## ordered In0.75Ga0.25Te (I422), +1% isotropic strain within the (001) plane
DFT-LDA results
volume per atom: 29.0 Å3/atom

## Ta2NbN3 (Cm)
GGA-PBEsol results
minimum first-shell coordination distance d_min of Ta: 2.208 angstrom
maximum first-shell bond length around tantalum: 2.220 angstrom

## trichromium silicide (Fm-3m), +3% (110) biaxial strain, out-of-plane dimension fixed
MACE-MPA-0 (machine-learned potential) results
E_strained − E_unstrained: 25.54 meV per atom
mean in-plane stress (negative in compression): 10.85 GPa

## ordered MgS0.25Se0.5Te0.25 (P3m1)
GGA-PBEsol results
conduction-band effective mass: 0.22 m₀

## C3NbV4 (P63/mmc), under an applied pressure of 5 GPa
DFT-LDA results
volume per atom: 10.3 Å3/atom

## CO4Si (Cmmm)
mBJ results
conduction-band effective mass: 0.45 m₀

## WS2, sheet, +3% biaxial strain in its plane
GGA-PBEsol results
lowest zone-center optical phonon frequency (negative if imaginary): 286.4 cm^-1

## ordered TaMoSe0.5Te3.5 (Pm), +1.5% isotropic strain within the (001) plane
r²SCAN+rVV10 results
electronic density of states near the Fermi level (within about 0.4 eV): 0.421 states/eV per atom
E_strained − E_unstrained: 4.286 meV per atom
mean in-plane stress (negative in compression): 1.977 GPa